First-principles data

| compound | symmetry | system | functional | remark | result |
|---|---|---|---|---|---|
| surface-hydroxylated (0001) α-Al2O3 (areal density of bridging OH = 15.3 nm⁻²) | - | F atom (bonded to P; accepting 2 H bonds from O; one of 4 alike) of intact adsorbed PF5, 0.73 nm⁻² coverage | r2SCAN ΔSCF on r2SCAN+rVV10 geometries | not checked against measurements; at best metastable, as a reacted form is lower; a bond of the surface opens | F 1s core-level binding energy shift ΔE_B referenced to F in the 1.54 Å F–P bond of the free PF5 molecule -4.39 eV; initial-state part of the F 1s shift (relative to F bonded to P in gaseous PF5, 1.54 Å from its heavy neighbour) -2.98 eV; final-state (screening) part of the F 1s shift (relative to F bonded to P in gaseous PF5, 1.54 Å from its heavy neighbour) -1.41 eV |
| SiO2 film on the Si(001) substrate in model 3 | - | Si atom (bonded to 1 H at 1.49 Å and 3 Si at 2.31 to 2.36 Å; 0.9 Å into the Si from the interface) in a stack | HSE06 hybrid DFT | one small model of the interface | q_Si (IAO, ground state) 0.04 e |
| germanium (Ge) | Fd-3m | In on Ge's site at the intrinsic stacking fault on (111), defect charge 0, associated charge carrier included, high-doping limit | r2SCAN (VASP) | not checked against measurements | ΔE_seg (site adjacent to the fault plane, nearest position, negative = segregation favored) -0.101 eV |
| TMS-functionalized α-cristobalite SiO2(101) with 2.4 O-TMS and 2.4 OH per nm² | - | C atom (in C3H6O2; bonded to 2 H and 2 C) of reacted EtCOOH (turned into C4H9O2 (with CH3 from the slab, on Si)), 0.61 nm⁻² coverage | r2SCAN+rVV10 | one of several forms of this termination; other products may be lower | C–H bond length 1.09 Å; minimum C–C bond length 1.52 Å; longest C–C bond 1.53 Å; vertical distance above the highest heavy atom of the adsorbate-free surface 0.1 Å |
| 3-atom Mo nanocluster on a single-layer 1T-PtSe2 nanosheet | - | - | r2SCAN+rVV10 | a lower structure may have been missed; this method missed its lab check; reactions weren't searched for, so a lower one may exist | energy of the configuration with broken surface bonds relative to the lowest-energy intact one -5.68 eV |
| Re on Mo's site beside an adatom of H in free-standing monolayer 2H-MoS2 | - | - | HSE06 hybrid DFT | - | most stable charge state for E_F at midgap 0.00 e; upper limit of the stable charge-state range 2 e; lower limit of the stable charge-state range 0.00 e |
| polar orthorhombic (Pca21) ZrO2 with Ti on 3.12% of the cation sites | - | stress-free, one quasi-random Zr31TiO64 cell, lowest unconstrained path found for polarization reversal in 32 formula units | r2SCAN meta-GGA | not checked against measurements; its saddle is one of uniform reversal | ΔE_sw (switching barrier) 33.9 meV per formula unit |
| the gas-phase ligand exchange TiBr4 + Al(CH3)2Cl → TiBr3Cl + Al(CH3)2Br | - | - | PBE0-D3(BJ)//ωB97X-D3(BJ) | not checked against measurements | heat of reaction ΔH at 298 K 1.0 kJ mol⁻¹ |